Computed values

With rVV10, we obtain for Al<sub>2</sub>SnSi<sub>3</sub>O<sub>11</sub> (P1) (remark: doubtful: the cell and its end members may not have kept one structure) an energy of mixing from Al2Si4O11 and Al2Sn4O11 in the P-1 structure of 64.52 meV/atom.